Relaxed structures from a DFT study of a neutral As atom on N's site in H-covered AlN(0001)-2×2 with N adatoms

They can include metastable forms, forms that only their symmetry keeps from distorting, and reference structures, such as a clean host or a free molecule. Many lattices were held, and may come from another functional. Learned potentials proposed many of the starting structures, and made any amorphous part.

A slab (60 Al, 1 As, 3 B, 9 F, 15 H and 62 N atoms), relaxed in r2SCAN+rVV10 with the first 45 atoms held:
150
Lattice="10.7519 0 0 -5.3759 9.3114 0 0 0 27.5" pbc="T T F"
F 0.502 0.077 6
F 2.504 1.078 6
F 7.746 1.948 6
F 5.878 3.181 6
F 7.88 4.182 6
F 2.37 5.052 6
F 0.502 6.285 6
F 2.504 7.286 6
F -3.006 8.156 6
B 1.792 0 6.457
B 7.168 3.104 6.457
B 1.792 6.208 6.457
H 7.168 0 6.987
H -0.896 1.552 6.987
H 4.48 1.552 6.987
H 1.792 3.104 6.987
H -0.896 4.656 6.987
H 4.48 4.656 6.987
H -3.584 6.208 6.987
H -0.896 7.76 6.987
H 4.48 7.76 6.987
N 1.792 0 7.997
N 7.168 0 7.997
N -0.896 1.552 7.997
N 4.48 1.552 7.997
N 1.792 3.104 7.997
N 7.168 3.104 7.997
N -0.896 4.656 7.997
N 4.48 4.656 7.997
N -3.584 6.208 7.997
N 1.792 6.208 7.997
N -0.896 7.76 7.997
N 4.48 7.76 7.997
Al 3.584 0 8.585
Al 8.96 0 8.585
Al 0.896 1.552 8.585
Al 6.272 1.552 8.585
Al -1.792 3.104 8.585
Al 3.584 3.104 8.585
Al 0.896 4.656 8.585
Al 6.272 4.656 8.585
Al -1.792 6.208 8.585
Al 3.584 6.208 8.585
Al -4.48 7.76 8.585
Al 0.896 7.76 8.585
N 3.592 0 10.469
N 8.961 0 10.463
N 6.268 1.544 10.469
N 0.893 1.56 10.476
N -1.784 3.104 10.468
N 3.584 3.104 10.462
N 0.893 4.649 10.468
N 6.266 4.662 10.476
N -1.792 6.207 10.462
N 3.591 6.207 10.469
N 0.894 7.764 10.476
N 6.268 7.753 10.469
Al 7.168 0.002 11.094
Al -0.898 1.554 11.094
Al 4.48 1.552 11.09
Al 1.794 3.109 11.098
Al 7.169 3.101 11.075
Al -0.892 4.654 11.09
Al 4.474 4.657 11.098
Al -3.585 6.21 11.094
Al 1.796 6.202 11.081
Al -0.898 7.76 11.094
Al 4.48 7.756 11.09
Al -3.582 9.309 11.076
N 7.174 0.004 12.975
N 4.478 1.556 12.965
N 9.849 1.553 12.974
N 1.8 3.115 12.981
N 7.17 3.097 12.964
N -0.893 4.657 12.965
N 4.466 4.654 12.981
N -3.581 6.213 12.973
N 1.799 6.195 12.972
N -0.903 7.756 12.974
N 4.478 7.757 12.965
N -3.579 9.307 12.965
Al 3.591 0.009 13.589
Al 0.9 1.556 13.557
Al 6.261 1.551 13.59
Al -1.789 3.116 13.59
Al 3.59 3.093 13.614
Al 0.885 4.657 13.61
Al 6.266 4.654 13.557
Al -1.788 6.195 13.595
Al 3.589 6.218 13.61
Al 0.9 7.751 13.558
Al 6.261 7.763 13.59
Al 3.592 9.302 13.595
N 0.904 1.564 15.416
N 6.257 4.655 15.415
N 0.904 7.745 15.416
N 3.602 0.013 15.475
N 6.252 1.543 15.475
N -1.79 3.126 15.475
N 3.598 3.079 15.512
N 0.868 4.656 15.509
N -1.789 6.185 15.478
N 3.598 6.232 15.509
N 6.252 7.769 15.475
N 3.603 9.297 15.478
Al 1.793 0.019 16.033
Al -0.879 1.562 16.033
Al 7.151 3.113 16.033
Al 7.151 6.198 16.033
Al -0.879 7.749 16.032
Al 1.792 9.291 16.033
Al 1.788 3.097 16.078
Al 4.488 4.656 16.079
Al 1.788 6.214 16.079
Al 4.492 1.531 16.197
Al -0.919 4.655 16.197
Al 4.492 7.779 16.197
N 1.793 0.049 17.871
N -0.854 1.578 17.871
N 1.787 3.096 17.942
N 7.125 3.127 17.872
N 4.488 4.656 17.943
N 1.788 6.215 17.944
N 7.125 6.184 17.871
N -0.854 7.734 17.871
N 1.793 9.263 17.871
N 4.511 1.498 18.275
N -0.959 4.656 18.275
N 4.511 7.814 18.275
Al 0.894 1.548 18.538
Al 6.276 4.656 18.538
Al 0.894 7.763 18.538
Al 8.881 0.183 18.626
Al 6.47 1.528 18.627
Al 8.841 2.944 18.627
Al 3.557 3.149 18.644
Al 0.948 4.655 18.645
Al 3.558 6.163 18.644
Al -1.911 6.367 18.626
Al -4.282 7.783 18.627
Al -1.871 9.128 18.627
N 8.064 1.552 19.811
N -2.688 7.759 19.811
H 0.829 1.436 20.155
H 6.406 4.657 20.156
H 0.828 7.876 20.155
As 2.688 4.655 20.469
H 8.065 1.551 20.824
H -2.687 7.759 20.824
H 2.684 4.645 21.963

A slab (60 Al, 1 As, 3 B, 9 F, 15 H and 62 N atoms), relaxed in r2SCAN+rVV10 with the first 45 atoms held:
150
Lattice="10.7519 0 0 -5.3759 9.3114 0 0 0 27.5" pbc="T T F"
F 0.502 0.077 6
F 2.504 1.078 6
F 7.746 1.948 6
F 5.878 3.181 6
F 7.88 4.182 6
F 2.37 5.052 6
F 0.502 6.285 6
F 2.504 7.286 6
F -3.006 8.156 6
B 1.792 0 6.457
B 7.168 3.104 6.457
B 1.792 6.208 6.457
H 7.168 0 6.987
H -0.896 1.552 6.987
H 4.48 1.552 6.987
H 1.792 3.104 6.987
H -0.896 4.656 6.987
H 4.48 4.656 6.987
H -3.584 6.208 6.987
H -0.896 7.76 6.987
H 4.48 7.76 6.987
N 1.792 0 7.997
N 7.168 0 7.997
N -0.896 1.552 7.997
N 4.48 1.552 7.997
N 1.792 3.104 7.997
N 7.168 3.104 7.997
N -0.896 4.656 7.997
N 4.48 4.656 7.997
N -3.584 6.208 7.997
N 1.792 6.208 7.997
N -0.896 7.76 7.997
N 4.48 7.76 7.997
Al 3.584 0 8.585
Al 8.96 0 8.585
Al 0.896 1.552 8.585
Al 6.272 1.552 8.585
Al -1.792 3.104 8.585
Al 3.584 3.104 8.585
Al 0.896 4.656 8.585
Al 6.272 4.656 8.585
Al -1.792 6.208 8.585
Al 3.584 6.208 8.585
Al -4.48 7.76 8.585
Al 0.896 7.76 8.585
N 3.592 0.001 10.469
N 8.961 0.001 10.463
N 6.267 1.545 10.469
N 0.893 1.558 10.475
N -1.783 3.103 10.469
N 3.585 3.103 10.462
N 0.893 4.65 10.469
N 6.268 4.661 10.476
N -1.794 6.208 10.462
N 3.59 6.208 10.469
N 0.892 7.767 10.475
N 6.269 7.751 10.469
Al 7.168 0.004 11.093
Al -0.896 1.554 11.098
Al 4.481 1.55 11.095
Al 1.793 3.108 11.093
Al 7.17 3.099 11.076
Al -0.895 4.654 11.087
Al 4.476 4.657 11.093
Al -3.585 6.208 11.098
Al 1.793 6.206 11.08
Al -0.9 7.761 11.093
Al 4.481 7.758 11.087
Al -3.582 9.307 11.076
N 7.175 0.009 12.972
N -0.896 1.551 12.982
N 4.479 1.553 12.974
N 1.799 3.113 12.971
N 7.174 3.094 12.962
N -0.897 4.657 12.959
N 4.468 4.654 12.972
N -3.583 6.207 12.981
N 1.792 6.208 12.972
N -0.908 7.758 12.972
N 4.48 7.761 12.96
N -3.579 9.302 12.963
Al 3.585 0.004 13.597
Al 0.912 1.551 13.562
Al 6.268 1.553 13.597
Al -1.788 3.115 13.59
Al 3.587 3.099 13.602
Al 6.265 4.641 13.561
Al 0.884 4.656 13.59
Al -1.785 6.196 13.595
Al 3.59 6.219 13.59
Al 0.889 7.771 13.561
Al 6.26 7.761 13.59
Al 3.59 9.299 13.595
N 0.933 1.551 15.422
N 6.254 4.623 15.421
N 0.878 7.791 15.421
N 3.589 0.009 15.488
N 6.262 1.552 15.488
N -1.774 3.123 15.476
N 3.589 3.094 15.491
N 0.871 4.662 15.476
N -1.785 6.182 15.479
N 3.591 6.233 15.476
N 6.247 7.753 15.477
N 3.602 9.292 15.479
Al -0.854 1.552 16.009
Al 1.771 6.244 16.009
Al 7.147 6.171 16.009
Al 7.175 0 16.075
Al 4.48 1.551 16.138
Al 1.788 3.11 16.075
Al 7.176 3.103 16.076
Al 4.476 4.662 16.075
Al -0.9 7.753 16.075
Al -3.587 9.304 16.076
Al -0.895 4.655 16.178
Al 4.48 7.759 16.178
N -0.784 1.552 17.831
N 7.111 6.111 17.831
N 1.736 6.305 17.832
N 7.248 3.132 17.927
N 1.727 3.159 17.927
N 4.464 4.739 17.927
N -0.912 7.677 17.927
N -3.648 9.257 17.928
N 1.871 9.284 17.927
N -0.896 4.656 18.305
N 4.48 7.76 18.305
Al 0.951 1.552 18.533
Al 6.244 4.608 18.533
Al 0.868 7.808 18.533
Al 9.002 0.152 18.62
Al 9.002 2.952 18.621
Al 1.006 4.769 18.621
Al -1.945 6.247 18.62
Al 3.431 6.168 18.621
Al -4.37 7.647 18.621
Al 6.797 1.553 18.83
Al 3.321 3.559 18.829
Al -2.055 8.857 18.83
As 4.48 1.552 18.91
N 8.368 1.552 19.878
N 2.536 4.919 19.878
N -2.84 7.496 19.878
H 0.887 1.552 20.157
H 6.275 4.663 20.157
H 0.9 7.752 20.157
H 8.378 1.552 20.89
H 2.533 4.926 20.89
H -2.844 7.488 20.89

A slab (60 Al, 1 As, 3 B, 9 F, 15 H and 62 N atoms), relaxed in r2SCAN+rVV10 with the first 45 atoms held:
150
Lattice="10.7519 0 0 -5.3759 9.3114 0 0 0 27.5" pbc="T T F"
F 0.502 0.077 6
F 2.504 1.078 6
F 7.746 1.948 6
F 5.878 3.181 6
F 7.88 4.182 6
F 2.37 5.052 6
F 0.502 6.285 6
F 2.504 7.286 6
F -3.006 8.156 6
B 1.792 0 6.457
B 7.168 3.104 6.457
B 1.792 6.208 6.457
H 7.168 0 6.987
H -0.896 1.552 6.987
H 4.48 1.552 6.987
H 1.792 3.104 6.987
H -0.896 4.656 6.987
H 4.48 4.656 6.987
H -3.584 6.208 6.987
H -0.896 7.76 6.987
H 4.48 7.76 6.987
N 1.792 0 7.997
N 7.168 0 7.997
N -0.896 1.552 7.997
N 4.48 1.552 7.997
N 1.792 3.104 7.997
N 7.168 3.104 7.997
N -0.896 4.656 7.997
N 4.48 4.656 7.997
N -3.584 6.208 7.997
N 1.792 6.208 7.997
N -0.896 7.76 7.997
N 4.48 7.76 7.997
Al 3.584 0 8.585
Al 8.96 0 8.585
Al 0.896 1.552 8.585
Al 6.272 1.552 8.585
Al -1.792 3.104 8.585
Al 3.584 3.104 8.585
Al 0.896 4.656 8.585
Al 6.272 4.656 8.585
Al -1.792 6.208 8.585
Al 3.584 6.208 8.585
Al -4.48 7.76 8.585
Al 0.896 7.76 8.585
N 3.592 0.001 10.47
N 8.959 0.002 10.46
N 6.269 1.546 10.468
N 0.892 1.558 10.477
N -1.784 3.105 10.47
N 3.583 3.103 10.461
N 0.892 4.648 10.468
N 6.268 4.66 10.477
N -1.791 6.208 10.461
N 3.591 6.206 10.47
N 0.89 7.765 10.477
N 6.271 7.753 10.467
Al 7.166 0.004 11.092
Al 4.482 1.552 11.09
Al 9.853 1.555 11.096
Al 1.792 3.107 11.096
Al 7.171 3.098 11.081
Al -0.894 4.656 11.09
Al 4.477 4.653 11.095
Al -3.582 6.209 11.092
Al 1.791 6.202 11.078
Al -0.901 7.761 11.099
Al 4.482 7.76 11.081
Al -3.581 9.308 11.078
N 4.482 7.766 12.949
N 7.169 0.006 12.97
N 4.483 1.558 12.963
N 9.847 1.553 12.976
N 1.797 3.111 12.975
N 7.175 3.093 12.974
N 4.471 4.647 12.977
N -0.894 4.662 12.962
N -3.577 6.21 12.969
N 1.79 6.197 12.967
N -0.91 7.759 12.983
N -3.578 9.306 12.967
Al 3.592 0.023 13.596
Al 6.259 1.548 13.603
Al 0.898 1.553 13.557
Al -1.779 3.124 13.596
Al 3.585 3.086 13.611
Al 0.881 4.649 13.606
Al 6.275 4.654 13.554
Al -1.79 6.192 13.607
Al 3.591 6.223 13.567
Al 0.896 7.76 13.554
Al 6.262 7.756 13.583
Al 3.585 9.3 13.588
N 0.896 1.551 15.417
N 6.274 4.651 15.415
N 3.603 6.241 15.438
N 0.892 7.759 15.415
N 3.603 0.048 15.48
N 6.255 1.543 15.496
N -1.761 3.144 15.48
N 3.583 3.076 15.505
N 0.872 4.641 15.502
N -1.792 6.188 15.499
N 6.254 7.75 15.466
N 3.585 9.29 15.469
Al 1.791 0.005 16.013
Al -0.891 1.554 16.012
Al 7.184 3.105 16.005
Al 4.47 4.663 15.999
Al 1.803 6.202 16
Al -0.903 7.774 16.003
Al 1.779 3.082 16.088
Al 7.152 6.197 16.06
Al 1.79 9.293 16.06
Al 4.486 7.77 16.179
Al 4.493 1.571 16.273
Al -0.886 4.676 16.273
N 9.795 1.521 17.836
N 7.187 3.113 17.847
N 4.525 4.749 17.814
N 1.85 6.294 17.814
N -0.898 7.781 17.846
N -3.58 9.243 17.836
N 7.117 6.148 17.948
N 1.765 9.238 17.948
N 4.509 7.81 18.206
N 4.594 1.525 18.334
Al 6.251 4.587 18.347
N -0.977 4.741 18.334
Al 0.847 7.707 18.347
As 1.743 3.021 18.563
Al 8.902 2.979 18.615
Al 3.571 6.185 18.553
Al -1.872 9.199 18.615
Al 8.859 0.144 18.674
Al 0.624 1.081 18.653
Al 6.486 1.555 18.651
Al -1.897 6.394 18.65
Al -4.305 7.745 18.675
Al 3.95 3.507 19.088
Al 1.063 5.175 19.09
N 8.072 1.581 19.841
N -2.666 7.781 19.841
H 5.574 3.824 19.897
H 0.524 6.74 19.897
H 0.147 0.255 20.006
N 2.994 5.188 20.027
H 8.069 1.584 20.856
H -2.661 7.779 20.856
H 3.122 5.407 21.011

A slab (60 Al, 1 As, 3 B, 9 F, 15 H and 62 N atoms), relaxed in r2SCAN+rVV10 with the first 45 atoms held:
150
Lattice="10.7519 0 0 -5.3759 9.3114 0 0 0 27.5" pbc="T T F"
F 0.502 0.077 6
F 2.504 1.078 6
F 7.746 1.948 6
F 5.878 3.181 6
F 7.88 4.182 6
F 2.37 5.052 6
F 0.502 6.285 6
F 2.504 7.286 6
F -3.006 8.156 6
B 1.792 0 6.457
B 7.168 3.104 6.457
B 1.792 6.208 6.457
H 7.168 0 6.987
H -0.896 1.552 6.987
H 4.48 1.552 6.987
H 1.792 3.104 6.987
H -0.896 4.656 6.987
H 4.48 4.656 6.987
H -3.584 6.208 6.987
H -0.896 7.76 6.987
H 4.48 7.76 6.987
N 1.792 0 7.997
N 7.168 0 7.997
N -0.896 1.552 7.997
N 4.48 1.552 7.997
N 1.792 3.104 7.997
N 7.168 3.104 7.997
N -0.896 4.656 7.997
N 4.48 4.656 7.997
N -3.584 6.208 7.997
N 1.792 6.208 7.997
N -0.896 7.76 7.997
N 4.48 7.76 7.997
Al 3.584 0 8.585
Al 8.96 0 8.585
Al 0.896 1.552 8.585
Al 6.272 1.552 8.585
Al -1.792 3.104 8.585
Al 3.584 3.104 8.585
Al 0.896 4.656 8.585
Al 6.272 4.656 8.585
Al -1.792 6.208 8.585
Al 3.584 6.208 8.585
Al -4.48 7.76 8.585
Al 0.896 7.76 8.585
N 8.96 0.001 10.467
N 0.883 1.548 10.468
N 6.284 1.542 10.46
N -1.787 3.104 10.475
N 3.584 3.104 10.474
N 0.883 4.661 10.461
N 6.282 4.665 10.469
N -1.792 6.208 10.467
N 3.586 6.222 10.461
N 0.894 7.764 10.484
N 6.269 7.755 10.476
N -1.79 9.297 10.46
Al 4.499 1.519 11.048
Al 9.847 1.554 11.106
Al 1.756 3.108 11.057
Al 7.168 3.1 11.091
Al -0.9 4.655 11.099
Al 4.494 4.689 11.057
Al -3.581 6.216 11.106
Al 1.795 6.202 11.093
Al -0.897 7.756 11.106
Al 4.483 7.763 11.1
Al -3.581 9.309 11.091
Al 1.796 9.31 11.106
N 4.505 1.509 12.898
N 1.747 3.114 12.916
N 4.494 4.699 12.916
N 1.805 0.007 12.993
N 9.837 1.556 12.99
N 7.155 3.096 12.993
N -0.906 4.654 12.978
N -3.577 6.226 12.99
N 1.805 6.185 12.998
N -0.897 7.751 12.99
N 4.487 7.768 12.978
N 1.8 9.308 12.99
Al 3.589 3.096 13.303
Al 3.606 0.01 13.623
Al 6.253 1.538 13.623
Al 0.889 1.562 13.582
Al 8.951 3.117 13.62
Al 0.873 4.646 13.625
Al 6.267 4.667 13.582
Al -1.786 6.197 13.612
Al 3.604 6.223 13.625
Al 0.903 7.747 13.582
Al -4.486 7.774 13.62
Al 3.591 9.301 13.612
N 0.808 1.524 15.447
N 6.341 4.719 15.447
N 0.913 7.73 15.447
N 6.313 1.485 15.522
N 8.941 3.129 15.522
N 0.779 4.682 15.535
N -1.779 6.186 15.503
N 3.621 6.322 15.535
N -4.492 7.789 15.522
N -1.753 9.243 15.522
N 3.598 9.29 15.503
As 3.611 3.059 15.569
Al 1.807 0.041 16.083
Al 9.804 1.543 16.075
Al 7.126 3.111 16.083
Al -3.55 6.249 16.075
Al 1.801 6.193 16.09
Al -0.861 7.699 16.075
Al 1.827 9.251 16.075
Al 1.471 3.087 16.22
Al -0.965 4.672 16.25
Al 4.656 4.926 16.22
Al 4.502 7.828 16.25
Al 4.649 1.26 16.433
N 1.792 0.046 17.935
N -0.884 1.56 17.919
N 7.129 3.127 17.935
N 1.782 6.227 17.937
N 7.156 6.202 17.919
N -0.857 7.757 17.928
N 1.776 9.277 17.929
N 1.675 3.067 18.057
N 4.572 4.739 18.056
N -0.928 4.671 18.397
N 4.484 7.795 18.397
N 4.514 1.494 18.474
Al 0.848 1.506 18.625
Al 3.482 3.282 18.641
Al 6.337 4.675 18.625
Al 0.9 7.752 18.556
Al 8.866 0.17 18.702
Al 6.478 1.543 18.743
Al 8.853 2.95 18.69
Al -1.891 6.375 18.702
Al -4.292 7.776 18.69
Al -1.886 9.129 18.743
Al 1.055 4.684 18.76
Al 3.482 6.085 18.76
N 8.072 1.552 19.892
N 2.67 4.69 19.91
N -2.691 7.753 19.892
H 0.759 1.35 20.243
H 6.516 4.675 20.243
H 0.906 7.742 20.188
H 8.089 1.556 20.905
H 2.704 4.631 20.922
H -2.702 7.741 20.905

A slab (60 Al, 1 As, 3 B, 9 F, 15 H and 62 N atoms), relaxed in r2SCAN+rVV10 with the first 45 atoms held:
150
Lattice="10.7519 0 0 -5.3759 9.3114 0 0 0 27.5" pbc="T T F"
F 0.502 0.077 6
F 2.504 1.078 6
F 7.746 1.948 6
F 5.878 3.181 6
F 7.88 4.182 6
F 2.37 5.052 6
F 0.502 6.285 6
F 2.504 7.286 6
F -3.006 8.156 6
B 1.792 0 6.457
B 7.168 3.104 6.457
B 1.792 6.208 6.457
H 7.168 0 6.987
H -0.896 1.552 6.987
H 4.48 1.552 6.987
H 1.792 3.104 6.987
H -0.896 4.656 6.987
H 4.48 4.656 6.987
H -3.584 6.208 6.987
H -0.896 7.76 6.987
H 4.48 7.76 6.987
N 1.792 0 7.997
N 7.168 0 7.997
N -0.896 1.552 7.997
N 4.48 1.552 7.997
N 1.792 3.104 7.997
N 7.168 3.104 7.997
N -0.896 4.656 7.997
N 4.48 4.656 7.997
N -3.584 6.208 7.997
N 1.792 6.208 7.997
N -0.896 7.76 7.997
N 4.48 7.76 7.997
Al 3.584 0 8.585
Al 8.96 0 8.585
Al 0.896 1.552 8.585
Al 6.272 1.552 8.585
Al -1.792 3.104 8.585
Al 3.584 3.104 8.585
Al 0.896 4.656 8.585
Al 6.272 4.656 8.585
Al -1.792 6.208 8.585
Al 3.584 6.208 8.585
Al -4.48 7.76 8.585
Al 0.896 7.76 8.585
N 6.269 1.545 10.478
N 0.892 1.558 10.496
N -1.796 3.119 10.457
N 3.603 3.106 10.451
N 0.885 4.667 10.458
N 6.268 4.661 10.484
N -1.792 6.208 10.471
N 3.592 6.207 10.477
N 6.261 7.734 10.457
N 0.893 7.765 10.484
N -1.764 9.309 10.457
N 3.573 9.295 10.451
Al 9.804 1.553 11.043
Al 1.817 3.149 11.043
Al -3.558 9.266 11.022
Al 7.163 0.002 11.111
Al 4.481 1.55 11.105
Al 7.164 3.101 11.093
Al -0.895 4.654 11.105
Al 4.481 4.662 11.111
Al -3.582 6.205 11.111
Al 1.797 6.209 11.093
Al -0.895 7.756 11.111
Al 4.481 7.757 11.105
N 9.785 1.549 12.892
N 1.83 3.164 12.892
N -3.547 9.248 12.879
N 7.164 0.008 12.997
N 4.464 1.552 12.992
N 7.163 3.093 12.987
N -0.888 4.642 12.992
N 4.474 4.663 12.997
N -3.571 6.206 12.996
N 1.804 6.206 12.987
N -0.902 7.748 12.997
N 4.488 7.773 12.992
Al 0.898 1.548 13.186
Al 8.963 0.001 13.627
Al 6.249 1.552 13.626
Al 3.581 3.102 13.627
Al 8.96 3.1 13.622
Al 0.899 4.653 13.622
Al 6.273 4.653 13.58
Al -1.779 6.185 13.63
Al 3.595 6.228 13.626
Al -4.477 7.763 13.622
Al 0.897 7.756 13.581
Al -1.797 9.31 13.622
As 0.897 1.548 15.407
N 6.273 4.653 15.441
N 0.897 7.757 15.441
N 6.224 1.55 15.531
N 3.666 3.141 15.534
N 8.885 3.153 15.532
N 0.89 4.744 15.532
N -1.767 6.163 15.533
N 3.609 6.248 15.531
N 6.266 7.667 15.532
N -1.71 9.27 15.532
N 3.51 9.258 15.535
Al 7.102 3.125 16.097
Al 4.534 4.7 16.095
Al 7.181 6.136 16.096
Al 1.806 6.275 16.096
Al -0.842 7.711 16.096
Al 1.725 9.286 16.096
Al 9.572 1.55 16.216
Al 1.934 3.348 16.215
Al -3.441 9.062 16.217
Al 4.455 1.549 16.251
Al -0.883 4.631 16.251
Al 4.493 7.779 16.251
N 7.135 3.127 17.948
N 4.519 4.669 17.947
N 1.786 6.246 17.948
N 7.162 6.164 17.948
N -0.857 7.741 17.948
N 1.758 9.284 17.948
N 9.834 1.549 18.026
N 1.803 3.12 18.026
N -3.573 9.289 18.028
N 4.469 1.549 18.431
N -0.891 4.644 18.43
N 4.485 7.766 18.431
Al 0.896 1.549 18.532
Al 6.272 4.653 18.583
Al 0.896 7.757 18.583
Al 6.431 1.549 18.717
Al 3.504 6.066 18.716
Al -1.872 6.343 18.716
Al 8.833 0.15 18.771
Al 8.833 2.948 18.771
Al 3.515 3.287 18.769
Al 1.092 4.686 18.77
Al -4.284 7.723 18.772
Al -1.861 9.122 18.771
N 7.993 1.549 19.939
N 2.723 4.714 19.938
N -2.652 7.695 19.939
H 0.897 1.55 20.173
H 6.271 4.655 20.215
H 0.896 7.757 20.215
H 7.952 1.549 20.953
H 2.745 4.75 20.952
H -2.631 7.658 20.953

A slab (60 Al, 1 As, 3 B, 9 F, 15 H and 62 N atoms), relaxed in r2SCAN+rVV10 with the first 45 atoms held:
150
Lattice="10.7519 0 0 -5.3759 9.3114 0 0 0 27.5" pbc="T T F"
F 0.502 0.077 6
F 2.504 1.078 6
F 7.746 1.948 6
F 5.878 3.181 6
F 7.88 4.182 6
F 2.37 5.052 6
F 0.502 6.285 6
F 2.504 7.286 6
F -3.006 8.156 6
B 1.792 0 6.457
B 7.168 3.104 6.457
B 1.792 6.208 6.457
H 7.168 0 6.987
H -0.896 1.552 6.987
H 4.48 1.552 6.987
H 1.792 3.104 6.987
H -0.896 4.656 6.987
H 4.48 4.656 6.987
H -3.584 6.208 6.987
H -0.896 7.76 6.987
H 4.48 7.76 6.987
N 1.792 0 7.997
N 7.168 0 7.997
N -0.896 1.552 7.997
N 4.48 1.552 7.997
N 1.792 3.104 7.997
N 7.168 3.104 7.997
N -0.896 4.656 7.997
N 4.48 4.656 7.997
N -3.584 6.208 7.997
N 1.792 6.208 7.997
N -0.896 7.76 7.997
N 4.48 7.76 7.997
Al 3.584 0 8.585
Al 8.96 0 8.585
Al 0.896 1.552 8.585
Al 6.272 1.552 8.585
Al -1.792 3.104 8.585
Al 3.584 3.104 8.585
Al 0.896 4.656 8.585
Al 6.272 4.656 8.585
Al -1.792 6.208 8.585
Al 3.584 6.208 8.585
Al -4.48 7.76 8.585
Al 0.896 7.76 8.585
N 6.314 1.543 10.428
N 3.562 3.142 10.422
N -1.805 9.271 10.428
N 8.971 0.003 10.473
N 0.906 1.557 10.5
N -1.774 3.1 10.479
N 6.262 4.65 10.5
N 0.891 4.658 10.479
N -1.799 6.2 10.473
N 3.585 6.214 10.479
N 6.267 7.742 10.479
N 0.887 7.776 10.5
Al 4.482 1.55 10.827
Al 7.181 0.007 11.123
Al -0.888 1.553 11.121
Al 1.791 3.119 11.123
Al 7.183 3.095 11.105
Al -0.894 4.654 11.103
Al 4.468 4.665 11.124
Al 1.79 6.212 11.103
Al 7.164 6.202 11.121
Al -0.908 7.752 11.123
Al 4.482 7.757 11.103
Al -3.584 9.294 11.105
N -0.878 1.551 13.019
As 4.48 1.554 13.043
N 7.266 3.129 13.01
N 1.723 3.175 13.02
N -0.896 4.657 12.985
N 4.453 4.752 13.02
N 1.784 6.223 13.01
N 7.161 6.192 13.019
N -0.923 7.662 13.02
N 4.48 7.76 12.985
N -3.654 9.239 13.01
N 1.891 9.286 13.02
Al 0.924 1.55 13.61
Al -1.722 3.128 13.646
Al 6.26 4.631 13.61
Al 0.841 4.706 13.645
Al 3.569 6.281 13.646
Al 6.217 7.712 13.646
Al 0.885 7.78 13.611
Al -1.806 6.134 13.65
Al 3.656 9.287 13.65
Al 6.578 1.553 13.764
Al 3.432 3.368 13.77
Al -1.945 9.048 13.765
N 0.907 1.551 15.478
N 6.269 4.647 15.478
N 0.893 7.767 15.478
N 6.321 1.552 15.629
N -1.764 3.129 15.55
N 3.561 3.145 15.633
N 0.862 4.667 15.55
N -1.783 6.17 15.553
N 3.593 6.244 15.55
N 6.238 7.748 15.55
N -1.815 9.269 15.629
N 3.613 9.286 15.553
Al -0.875 1.552 16.113
Al 1.784 6.224 16.114
Al 7.159 6.19 16.113
Al 1.755 0.003 16.152
Al 4.481 1.552 16.209
Al 1.754 3.1 16.152
Al 7.185 3.139 16.152
Al 4.504 4.687 16.152
Al -0.872 7.728 16.151
Al 1.809 9.276 16.151
Al -0.894 4.655 16.293
Al 4.481 7.759 16.293
N 1.755 0.034 17.989
N -0.867 1.552 17.957
N 1.754 3.069 17.989
N 7.159 3.154 17.989
N 4.531 4.672 17.989
N 1.78 6.231 17.957
N 7.156 6.184 17.957
N -0.845 7.743 17.988
N 1.783 9.26 17.988
N 4.481 1.552 18.4
N -0.894 4.655 18.419
N 4.481 7.759 18.419
Al 0.878 1.552 18.622
Al 6.283 4.673 18.622
Al 0.907 7.742 18.622
Al 8.872 0.161 18.738
Al 6.458 1.551 18.71
Al 8.872 2.942 18.739
Al 3.493 3.263 18.709
Al 1.082 4.659 18.739
Al 3.49 6.049 18.739
Al -1.886 6.366 18.738
Al -4.294 7.755 18.739
Al -1.883 9.151 18.71
N 8.07 1.551 19.915
N 2.687 4.659 19.915
N -2.688 7.755 19.915
H 0.925 7.71 20.25
H 0.841 1.551 20.25
H 6.301 4.705 20.25
H 8.058 1.551 20.929
H 2.694 4.649 20.929
H -2.682 7.765 20.929
